Calculated properties

TaWSi4 [Cmmm] by rev-vdW-DF2 => E$_f$ -0.35 eV per atom
rhombohedral K$_3$AgCl$_4$ [No. 160] by r2SCAN+rVV10 => E$_f$ -1.84 eV per atom
K2NiF4-type Ba$_2$ZrO$_4$ by r²SCAN => high-frequency dielectric constant 4.16
monoclinic AgBi$_2$S$_3$Cl [No. 11] by r2SCAN+rVV10 (remark: without LO-TO splitting) => highest optical phonon frequency at Γ 301 cm^-1
rhombohedral K$_2$TaSbO$_6$ [No. 146] by r²SCAN => E$_f$ -2.30 eV per atom
rock-salt silver chloride [No. 225] by r2SCAN, of the electrons alone, at long wavelengths => optical index n 2.127, optical birefringence 0.000 [measured: refractive index 2.071 (chlorargyrite, at 589 nm)]
orthorhombic SrPtAl [No. 62] by r²SCAN => density ρ 7.55 g/cc, energy above the convex hull of competing phases 56 meV per atom, cohesive energy 4.58 eV per atom, Fermi-level density of states 0.48 per eV per atom
Ba2PtHg [Fm-3m] by isotropic Eliashberg theory in PBEsol => T$_c$ (isotropic Migdal–Eliashberg) 1.1 K